Formula, System, Functional, Remark, Quadrupole coupling C_Q of ¹⁷O [MHz]
InGaZnO4 with an amorphous structure, "O atom (bonded to 2 In, 1 Ga and 1 Zn; 3.16 Å from the defect) (the higher in coupling of 2 such) at an O vacancy holding one H (charge -1; as H on metal; the missing O was bonded to 1 Ga and 3 Zn; nearest metals Zn at 1.8 Å, Zn at 1.9 Å, Zn at 2.0 Å, Ga at 3.0 Å and In at 3.3 Å)", LAK on r2SCAN geometries, "such values missed their lab check; a learned potential made the glass; it may ionize in a larger cell; metals trap two of the electrons, and in HSE06 such forms are almost never as stable as charge +1", 2.52